DFT results

1. Ba2SrSnS4 [Imma], electrons: r2SCAN with spin–orbit coupling S at carrier concentration 1e+18 cm⁻³ and T = 900 K -623 μV/K, S at carrier concentration 1e+19 cm⁻³ and T = 900 K -426 μV/K, S at carrier concentration 1e+20 cm⁻³ and T = 900 K -247 μV/K, S at carrier concentration 1e+21 cm⁻³ and T = 900 K -109 μV/K
2. C10H10LiNO3 [C2], holes: HSE06 with spin–orbit coupling (remark: The holes are so heavy that they may hop rather than move in bands, which the calculation assumes) S at carrier concentration 1e+18 cm⁻³ and T = 300 K 663 μV/K, S at carrier concentration 1e+19 cm⁻³ and T = 300 K 465 μV/K, S at carrier concentration 1e+20 cm⁻³ and T = 300 K 269 μV/K, S at carrier concentration 1e+21 cm⁻³ and T = 300 K 81 μV/K
3. Ti₅P₃ [P6₃/mcm, no. 193]: r2SCAN average self-force constant of Ti 172 N/m, average self-force constant of P 188 N/m
4. NH₄V(NH₃)O(PO₄) [P2₁, no. 4]: r2SCAN+U+rVV10 and HSE06 elastic constant C11 66.8 GPa, elastic constant C12 37.0 GPa, elastic constant C13 37.7 GPa, elastic constant C22 90.0 GPa, elastic constant C23 30.4 GPa, elastic constant C33 61.8 GPa
5. kesterite Ag₂ZnSiSe₄: r2SCAN rms displacement of Si along one axis at 0 K 4.9 pm, rms displacement of Si along one axis at 300 K 10.3 pm, rms displacement of Zn along one axis at 0 K 5.1 pm, rms displacement of Zn along one axis at 300 K 13.4 pm, rms displacement of Se along one axis at 0 K 4.6 pm, rms displacement of Se along one axis at 300 K 12.6 pm
6. CdBeTe₂ [Cm, no. 8], hole transport: HSE06 with spin–orbit coupling max. power factor/τ (Seebeck magnitude ≥ 100 μV/K, T = 300 K) 3.2 ×10¹⁰ W/(m K² s), max. power factor/τ (Seebeck magnitude ≥ 100 μV/K, T = 600 K) 15 ×10¹⁰ W/(m K² s)
7. AgPb₂Br₅ [C2/c, no. 15], hole transport: r2SCAN with spin–orbit coupling S at carrier concentration 1e+18 cm⁻³ and T = 600 K 615 μV/K, S at carrier concentration 1e+19 cm⁻³ and T = 600 K 417 μV/K, S at carrier concentration 1e+20 cm⁻³ and T = 600 K 219 μV/K, S at carrier concentration 1e+21 cm⁻³ and T = 600 K 53 μV/K
8. CaGa₂ [P6₃/mmc, no. 194], CB electrons: r2SCAN with spin–orbit coupling (remark: The undoped crystal's own electrons and holes change the coefficient by 10 μV/K or more up to 10²¹ per cm³ at 300 K, up to 10²¹ at 600 K and up to 10²¹ at 900 K, and the second set's often at heavier doping and lower temperature too. Those values hang on the overlap, and on giving electrons and holes the same relaxation time. r2SCAN can close a real gap. HSE06 gives these bands no gap) max. power factor/τ (T = 300 K) 6.7 ×10¹⁰ W/(m K² s), max. power factor/τ (T = 600 K) 23 ×10¹⁰ W/(m K² s), max. power factor/τ (T = 900 K) 43 ×10¹⁰ W/(m K² s)